* cleavage of one H atom from adsorbed CH3CCHCCH2 to form CH2CCHCCH2* and H* on the Sc/Si termination of ScSi(010) (axes chosen so that c < a < b): harmonic transition-state theory on rev-vdW-DF2 (remark: this method missed its lab check on barriers) log10 k_fwd (s⁻¹) at 200 °C 2.6, log10 k_fwd (s⁻¹) at 300 °C 4.4, log10 k_fwd (s⁻¹) at 400 °C 5.7, log10 of the reverse rate constant in s⁻¹ at 300 °C, per site at unit coverages 3.5
* bare, unpassivated (110) NiAl, Zn atom (bonded to 2 C, and to 2 Al of the surface) of intact adsorbed ZnMe2, coverage 1.08 × 10¹⁴ cm⁻²: PBEsol ΔSCF on r2SCAN+rVV10 geometries (remark: its lab check passed, but had no case like this; its calibration, in a metal, may not carry over; at best metastable, as a reacted form is lower) binding energy of the Zn 2p3/2 photoemission line (zero at the Fermi level, calibrated using one measured line) 1021.23 eV
* intermediate of the gas-phase ligand exchange Cu(P(CH3)3)(acac) + AlH3 → CuH(P(CH3)3) + AlH2(acac), singlet, with both the old and the new bonds; acac: acetylacetonate: ωB97X-D3(BJ) r(Al–O) for the bond made in the reaction 1.84 Å, Mayer bond order (MBO) of the Al–O bond created during the reaction 0.66
* free-standing ZrO2 slab (parent phase: monoclinic P21/c, orientation: (-101), cation layers: 8), 2 H2O adsorbed on each surface per 35 Å² cell: r2SCAN+rVV10 (remark: not checked against measurements) average bond length d_avg of surface O coordinated to 3 metal atoms 2.11 Å, average Bader charge on surface O atoms bonded to 3 cations -1.32 e, average M–OH bond length for surface OH coordinated to 1 cation 2.01 Å, average Bader charge of surface OH bonded to 1 cation -0.68 e, mean metal–ligand bond length of surface OH species attached to 2 metal centres 2.26 Å, mean net Bader charge of OH bridging 2 cations at the surface -0.70 e
* Si2N2O [Cmc21], vacancy of O, charge +1, spin 1/2, about Cs symmetry, nucleus: O with 2 Si at 1.62 to 1.63 Å, 3.68 Å from the atom with the most spin, mean of 2 alike: PBEsol on HSE06 geometries (remark: this charge is never the stable one) a_iso(¹⁷O) -3.36 MHz, A_dip(¹⁷O) (A∥ = A_iso + 2A_dip) -0.51 MHz, ¹⁷O quadrupolar coupling constant CQ -5.09 MHz, N↑ − N↓ in the atom's Voronoi cell 0.003 electrons
* α-cristobalite SiO2(101) with single silanols (one OH per surface Si) at 4.9 per nm², reaction O-Hf(NEtMe)3* + HCOOH → O-Hf(NEtMe)2(O2CH)* + HNEtMe (co-reactant's ligand exchange; following O-H* + Hf(NEtMe)4 → O-Hf(NEtMe)3* + HNEtMe; the grafted Hf is bonded to one O and one OH of the surface), 1.63 nm² surface cell: HSE06-D3(BJ)//r2SCAN+rVV10 (remark: r2SCAN+rVV10 missed its lab check on barriers; a higher saddle may lie on the way; a lower path may exist; the saddle may be that of another motion) ΔE‡ (from the adsorbed state) 0.54 eV, ETS − E(separated reactants) -0.16 eV
* C2H2* → CHC* + H* on Mo(110): harmonic transition-state theory on RPBE//rev-vdW-DF2 log10 k_fwd (s⁻¹) at 200 °C 3.0, log10 k_fwd (s⁻¹) at 300 °C 4.9, log10 k_fwd (s⁻¹) at 400 °C 6.2, log10 of the reverse rate constant in s⁻¹ at 300 °C, per site at unit coverages 4.1, log10 of the probability of reaction per surface impingement from the gas at 300 °C 0.0
* trichromium silicide [Pm-3n, cubic], Si randomly substituted for Cr, c = 6.2/100 per lattice site, or 8% relative to Cr sites only: DFT-PBEsol typical nearest-neighbor distance d(Si–Si) 2.52 Å, typical nearest-neighbor distance from Si to Cr 2.47 Å, typical nearest-neighbor distance d(Cr–Cr) 2.22 Å